Simulation summary

Formula; Symmetry; System; Theory; Remark; Result
rhombohedral ordered Na₀.₅Li₀.₅Ta₀.₅Nb₀.₅O₃; R3, #146; -; PBE; -; hole effective mass (harmonic mean over directions) 2.748 m0
rhombohedral Al2 In1 O6 Y1; R3, #146; -; PBE; -; hole effective mass (harmonic mean over directions) 1.586 m0
monoclinic C1 Li1 Na1 O3; C2/m, #12; -; PBE+D4; doubtful; hole effective mass (harmonic mean over directions) 2.519 m0
triclinic Ge1 N4 O2 Si2 Zr1; P1, #1; -; LDA; -; "hole effective mass (harmonic mean over directions) 1.488 m0; alloy formation enthalpy from the Cm parent compounds GeSiN₂O and ZrSiN₂O 30.15 meV atom⁻¹"
OsRuFe6C8; R3; -; PBE; doubtful: the gap is so narrow that the bands may be inverted; hole effective mass (harmonic mean over directions) 1.656 m0
ordered AlTe₀.₅S₀.₅; -; isolated sheet; PBEsol; -; hole effective mass (harmonic mean over directions) 0.205 m0
orthorhombic ordered Sn₀.₀₆₂₅Ge₀.₀₆₂₅Si₀.₈₇₅; Amm2, #38; -; PBE; -; "hole effective mass (harmonic mean over directions) 0.200 m0; alloy formation enthalpy from the I4̄2m parent compounds GeSi₇ and SnSi₇ 4.023 meV atom⁻¹"
Hf1 S1 Se1; -; isolated sheet; LDA; -; hole effective mass (harmonic mean over directions) 0.167 m0
rhombohedral GeSe; -; isolated sheet, 1-layer; PBE; -; hole effective mass (harmonic mean over directions) 1.642 m0
orthorhombic O4 Sb1 Ta1; Pnna, #52; -; PBE; doubtful; hole effective mass (harmonic mean over directions) 2.487 m0
WMo3S8; Pmm2; -; LDA; -; hole effective mass (harmonic mean over directions) 0.733 m0
trigonal Cd5 Mg1 O6; P3m1, #156; -; r²SCAN; -; hole effective mass (harmonic mean over directions) 0.384 m0
orthorhombic O8 Si3 Ti1; Immm, #71; -; PBEsol; -; hole effective mass (harmonic mean over directions) 1.436 m0
hexagonal Mo1 S1 Se1; P6₃mc, #186; isolated sheet, 1-layer; PBE+D3(BJ); -; hole effective mass (harmonic mean over directions) 0.671 m0
trigonal Cd2 F9 K3 Mg1; P3̄m1, #164; -; r²SCAN; doubtful; hole effective mass (harmonic mean over directions) 2.141 m0
trigonal S; P3₂21, #154; -; LDA; -; hole effective mass (harmonic mean over directions) 0.549 m0